Calculated properties

We ran rev-vdW-DF2 on the reaction Ru(CH3CH)* → Ru* + CH3CH* on Ru(10-11) (remark: this method puts whole depositions too far uphill) and found that its reaction energy with each species adsorbed separately is -0.27 eV.
We ran r²SCAN + transition-state theory with a kT/h prefactor on ordinary oxygen site in the vicinity of the interface of amorphous Al₂O₃ on amorphous InGaZnO₄ (1.6 Å into the amorphous InGaZnO4 from interface 2, total charge +1, reaction: O-H → H on another O, sought towards the channel's middle) (remark: one path at one site in one model; an end point may not be fully relaxed; may include a change elsewhere in the stack; the products have a lower arrangement; not checked against measurements) and found that its log10 k_−1 (k_−1 in s⁻¹, reverse step, ZPE-corrected) at 125 °C is 8.8 and its log10 k_−1 (k_−1 in s⁻¹, reverse step, ZPE-corrected) at 400 °C is 10.7.
When a C atom (in C7H10Pt; bonded to H and 2 C; one of 2 alike) of reacted Pt(MeCp)Me3 (split into C7H10Pt (on Co) and 2 × CH3 (on Co)) on clean Co(0001) (coverage 1.19 per nm²) is calculated with r²SCAN+rVV10 (remark: other products may be lower), the carbon–hydrogen bond length is 1.08 Å, the shortest C–C bond is 1.37 Å, the longest C–C bond is 1.45 Å and the height relative to the topmost heavy atom of the surface before adsorption is 3.7 Å.
We ran DD-r²SCAN on hafnium-site arsenic (AsHf) in m-hafnium oxide (net spin 0 μB at charge -3 and 1 μB at charge -4) (remark: one charge is never the lowest (negative U); the same atoms are lower as another defect; a lower electronic state was found; it has rearranged away from the named sites; such values missed their lab check) and found that its vertical photoionisation energy for electron release from charge state -4 is 3.59 eV.
When Re on Se's site in free-standing monolayer 2H-WSe2 is calculated with rev-vdW-DF2 (remark: not checked against measurements), the formation energy when neutral (from hcp Re and solid Se) is 5.92 eV.
When the etch step (*O)SnF3 + HCl(g) → *OH + SnClF3(g) (HCl breaking the last Sn-O back bond; once the site has reacted with 2 HF; Sn in place of the reacting Si atom; the site also has a dative bond to *OH) on SiO₂(101) surface in the α-cristobalite phase with a silanol number of 4.9 OH/nm² (single silanols) (1.63 nm² cell) is calculated with RPBE//r²SCAN+rVV10 (remark: not checked against measurements), the reactant adsorption energy (negative if bound) is -0.12 eV, the energy of reaction for infinitely separated reactants and products is -0.53 eV and the net energy change from separated reactants to separated products at the best site located is -0.58 eV.
When the reaction N(surface) + 3/2 F2(g) → 3 F(surface) + 1/2 N2(g) on (0001) surface of β-Si₃N₄ at initial F and NH coverages of 6.0 and 6.0 nm⁻², respectively, after substitution of 3 F for each of 2.7 N atoms per nm² (1.50 nm² cell) is calculated with RPBE//r²SCAN+rVV10 (remark: not checked against measurements; a rebuilt layer, which a real surface needn't reach; this coverage is unstable against its neighbours, or a lower structure was missed), the integral reaction energy at this coverage, averaged from zero coverage is -9.06 eV.
We ran a collision-limit estimate on ωB97M-V//PBE0-D3(BJ) on the gas-phase reaction PF2 → PF + F (remark: not checked against measurements) and found that its upper limit of log10 k∞ (k∞ in s⁻¹) at 200 °C is -39.4, its upper limit of log10 k∞ (k∞ in s⁻¹) at 300 °C is -29.7 and its upper limit of log10 k∞ (k∞ in s⁻¹) at 400 °C is -22.9.